Simulation summary

monoclinic P21/c ZrO₂ (001) sandwiched between O-terminated RuO₂(100) electrodes under short-circuit conditions, 8 cation planes thick, clamped to the polar phase's lattice, twofold axis a along the polar phase's long axis, rutile RuO2 strained to fit the film, abrupt single-domain model
functional: PBEsol on r2SCAN+rVV10 geometries
remark: not checked against measurements; an electrode reconstructed
strength of the electric field in the film perpendicular to its plane: 0.0 MV/cm

tetragonal P4mm PbTiO₃ (001) grown on a SrO-terminated SrRuO₃(001) bottom electrode and capped with an Ag(001) top electrode, in short circuit, thickness 17 cation planes, TiO₂ ending, SrRuO₃ (cubic perovskite) and Ag (fcc) strained to fit the film, abrupt monodomain, downward polarization reached by spontaneous reversal of an initially upward one
functional: TASK on r2SCAN+rVV10 geometries
remark: not checked against measurements; the top electrode is strained by up to 5.0%; sensitive to the k-mesh; carriers spilled into the film in r2SCAN+rVV10, so barriers and fields reflect a pinned band edge, not the interface
E_⊥ in the film (normal to the film plane, negative if opposing P): -4.2 MV/cm

shorted FeCAP made of (001)-oriented Pca21 Hf₀.₅Zr₀.₅O₂ and (111)-oriented, titanium-terminated TiN electrodes, 8 cation planes thick, ordered alloy, rock-salt TiN strained to fit the film, abrupt single-domain model, polarization counted from cubic fluorite, with Y in place of all the outermost cations and 1/2 O removed for each outermost cation at its top interface, polarized toward the top interface
functional: PBEsol on r2SCAN+rVV10 geometries
remark: not checked against measurements
E_⊥ in the film (normal to the film plane, negative if opposing P): -1.3 MV/cm

ferroelectric orthorhombic (Pca2_1) Hf₀.₅Zr₀.₅O₂(111) sandwiched between short-circuited Rh(111) electrodes, 6 cation planes thick, ordered alloy, fcc Rh strained to fit the film, abrupt single-domain model, polarization counted from cubic fluorite, with 1 O added for each outermost cation at its top interface, polarized away from the top interface
functional: TASK on r2SCAN+rVV10 geometries
remark: not checked against measurements
E_⊥ in the film (normal to the film plane, negative if opposing P): -5.3 MV/cm

tetragonal (P4mm) PbZr₀.₅Ti₀.₅O₃(001) sandwiched between short-circuited Pd(001) electrodes, 16 cation planes thick, ending in (Zr,Ti)O2 below and PbO above, ordered alloy, fcc Pd strained to fit the film, single domain, polarized toward the top interface
functional: RPBE on r2SCAN+rVV10 geometries
remark: not checked against measurements; sensitive to the k-mesh; sensitive to spin
E_⊥ in the film (normal to the film plane, negative if opposing P): 0.7 MV/cm

a shorted capacitor of wurtzite Al0.67Sc0.33N (0001) between Mo(110) electrodes, 8 cation planes thick, ordered alloy with zigzag chains of the rarer cation, bcc Mo strained to fit the film, single domain, with Ti in place of the metal of the electrode's first plane at its top interface, polarized toward the top interface
functional: RPBE on r2SCAN+rVV10 geometries
remark: not checked against measurements; an interface reacted
E_⊥ in the film (normal to the film plane, negative if opposing P): -1.0 MV/cm

MFM capacitor of tetragonal (P4mm) PbZr₀.₅Ti₀.₅O₃ (001) with its VN(001) top and bottom electrodes shorted, 17 cation planes thick, ending in (Zr,Ti)O2, ordered alloy, rock-salt VN strained to fit the film, abrupt single-domain model
functional: PBEsol on r2SCAN+rVV10 geometries
remark: not checked against measurements; sensitive to spin; carriers spilled into the film in r2SCAN+rVV10, so barriers and fields reflect a pinned band edge, not the interface
E_⊥ in the film (normal to the film plane, negative if opposing P): -2.0 MV/cm

shorted capacitor of tetragonal (P42/nmc) ZrO2 (100) between RuAl(110) electrodes, 8 cation planes thick, clamped to the polar phase's lattice, pseudocubic indices, fourfold axis in the plane along the polar phase's long axis, CsCl-type RuAl strained to fit the film, abrupt single-domain model
functional: TASK on r2SCAN+rVV10 geometries
remark: not checked against measurements
strength of the electric field in the film perpendicular to its plane: 0.1 MV/cm

tetragonal (P4mm) PbTiO₃(001) sandwiched between short-circuited Ag(001) electrodes, 16 cation-containing layers, TiO₂/PbO lower/upper terminations, face-centred cubic Ag strained into registry with the film, atomically abrupt, monodomain, after spontaneous down-to-up polarization reversal
functional: r2SCAN+rVV10
remark: not checked against measurements; the electrode is strained by up to 5.0%; sensitive to the k-mesh; a band edge is near the Fermi level in r2SCAN+rVV10, so carriers may spill into the film
E_⊥ in the film (normal to the film plane, negative if opposing P): -2.9 MV/cm

tetragonal (P4mm) BaTiO₃(001) sandwiched between short-circuited Pt(001) electrodes, t_FE = 17 cation layers, BaO-terminated, film strain ε_xx = ε_yy = -3%, FCC Pt strained to the FE lattice, sharp interfaces, single domain
functional: LDA on r2SCAN+rVV10 geometries
remark: not checked against measurements
E_⊥ in the film (normal to the film plane, negative if opposing P): 0.7 MV/cm

shorted capacitor of wurtzite AlN (0001) on Pt(111) and under Ti-ended TiN(111), 8 cation planes thick, fcc Pt and rock-salt TiN strained to fit the film, abrupt single-domain model, polarized away from the top interface
functional: TASK on r2SCAN+rVV10 geometries
remark: not checked against measurements
E_⊥ in the film (normal to the film plane, negative if opposing P): 9.4 MV/cm

a shorted capacitor of polar (Pca21) Hf0.5Zr0.5O2 (001) between Mo(110) electrodes, 8 cation planes thick, ordered alloy, bcc Mo strained to fit the film, abrupt single-domain model, polarization counted from cubic fluorite, with Sr in place of all the outermost cations and 1 O removed for each outermost cation at its top interface, polarized toward the top interface
functional: r2SCAN+rVV10
remark: not checked against measurements; the film became distorted at an interface
E_⊥ in the film (normal to the film plane, negative if opposing P): 3.5 MV/cm